Computed values

Q: What does r²SCAN+rVV10 give for a top Sc atom (originally bonded to 5 O) carrying 1 hfac (the surface has 1 H on its O atoms) on clean Sc2O3(111) slab with the bixbyite structure (1.67 nm² cell) (remark: a state may be metastable)?
A: The Bader charge of the Sc atom is 2.11 e, the total Bader charge of the ligands is -0.91 e, the outward displacement of the Sc atom is 0.07 Å, the length of the Sc atom's shortest bond to the surface is 2.03 Å and the number of the Sc atom's remaining bonds to the surface is 5.

Q: What does r²SCAN+rVV10 give for a neutral Sc atom on Ga's site in GaN (0001) surface, 2×2, Ga adatoms, otherwise adsorbate-free (1.05 nm² cell)?
A: The Bader charge of the Sc atom (in an adatom's place) is 1.21 e, the Bader charge of the Sc atom (in the top atomic layer (a site that bears an adatom)) is 1.81 e, the Bader charge of the Sc atom (in the top atomic layer (a threefold site)) is 1.88 e, the Bader charge of the Sc atom (in the third atomic layer) is 1.88 e and the Bader charge of the Sc atom (in the fifth atomic layer) is 1.90 e.

Task: estimate the r²SCAN+rVV10 result for a top Sc atom (originally bonded to 5 F) on ScF3(100) (5-fold-coordinated site) (1.62 nm² cell).
Answer: Bader charge of the Sc atom 2.27 e and length of the Sc atom's shortest bond to the surface 1.92 Å

Q: What does r2SCAN give for substitutional scandium on the hafnium site in ordered Hf0.5Zr0.5O2 (Cmmm)?
A: The Bader charge of the Sc atom (defect charge -1) is 2.15 e.

Q: What does r2SCAN give for substitutional scandium on the titanium site in anatase TiO2 (I4_1/amd)?
A: The Bader charge of the Sc atom (defect charge +3) is 2.09 e and the Bader charge of the Sc atom (defect charge -1) is 2.11 e.